1. LaGeSbO6 (space group P312): r²SCAN κL along the highest-κ direction at 300 K (r2SCAN, BTE) 10.05 W/mK
2. Sr2CdP2 (space group Cmc21): r2SCAN+rVV10, Reuss's bound at 300 K BR (300 K, r2SCAN) 46.6 GPa
3. Sc5SiSe5 (space group C2/m): linear response in r2SCAN λep 0.17
4. Bi4MgO9 (space group P2/c): r²SCAN density ρ 8.38 g cm⁻³, decomposition energy (negative if stable) 68 meV/atom, cohesive energy per atom 3.90 eV per atom
5. SrGa2Sb2O7 (space group R32), (0001) surface plane: r²SCAN γ_surf 0.77 J/m^2
6. Sc2TiO5 (space group Amm2): r2SCAN, of the electrons alone, at long wavelengths n_max − n_min 0.031, refractive index n 2.097
7. Nb2Al (space group P42/mnm): phonons alone in r2SCAN, at 300 K electron MFP at 300 K (r²SCAN, incl. SOC correction if any) 2.2 nm, resistivity due to electron-phonon scattering at 300 K 122.99 μΩ-cm; vs observed: resistivity = 135 μΩ cm (293 K)
8. ZrTiC (space group C2/m): r²SCAN total magnetic moment per atom 0.00 μ_B/atom
9. Mg5CdS6 (space group C2/m): HSE06 total magnetic moment per atom 0.00 μ_B/atom
10. Zr3SnO8 (space group P2): r²SCAN bulk modulus 155 GPa
11. Sc3InS6 (space group R3): r2SCAN+rVV10 density ρ 3.45 g cm⁻³, decomposition energy (negative if stable) 41 meV/atom, cohesive energy per atom 5.19 eV per atom
12. Mg3Nb2O8 (space group I41/a): r²SCAN static dielectric constant κ 27.8